Computed values

HSE06 predicts that Rb2BaBi2O7 (I4/mmm) has a computed minimum direct energy gap of 0.86 eV, a computed band gap including spin-orbit coupling of 0.46 eV and a computed spin-orbit-corrected direct band-gap energy of 0.85 eV.
HSE06 predicts that monoclinic RbCaMnBr5 (C2/c, No. 15) has a computed minimum direct energy gap of 5.22 eV.
r2SCAN+rVV10 gives tetragonal Cs2Yb2BiP (P4mm, No. 99) a computed minimum direct energy gap of 0.12 eV and a computed band gap including spin-orbit coupling of 0.00 eV.
HSE06 predicts that orthorhombic RbCuInF6 (Imma, No. 74) has a computed minimum direct energy gap of 4.54 eV.
HSE06 gives tetragonal La5Cu5O13 (P4/m, No. 83) a computed minimum direct energy gap of 1.02 eV.
r2SCAN predicts that orthorhombic SrMoON2 (Pmc2_1, No. 26) has a computed minimum direct energy gap of 1.18 eV.
GW (G0W0 from r2SCAN) predicts that defect chalcopyrite cobalt thiogallate has a computed minimum direct energy gap of 2.65 eV, a computed band gap including spin-orbit coupling of 2.45 eV, a quasi-particle pole strength at the valence band top of 0.68 and a renormalisation factor Z at the conduction-band minimum of 0.67.
r2SCAN gives monoclinic TlAc2PuO8 (P2/m, No. 10) a computed minimum direct energy gap of 1.64 eV and a computed band gap including spin-orbit coupling of 1.35 eV.
HSE06 gives monoclinic Cs4CuAgP2 (C2/m, No. 12) a computed minimum direct energy gap of 1.67 eV and a computed band gap including spin-orbit coupling of 1.56 eV.
HSE06 predicts that CsRe3O6F10 (P-1) has a computed minimum direct energy gap of 4.98 eV, a computed band gap including spin-orbit coupling of 4.87 eV and a computed spin-orbit-corrected direct band-gap energy of 4.88 eV.
r2SCAN gives monoclinic Ba3Be2[B4O9(OH)](BO3) (Cm, No. 8) a computed minimum direct energy gap of 4.03 eV.
HSE06 gives Cs2NaNbF6 (Fm-3m) a computed minimum direct energy gap of 2.31 eV.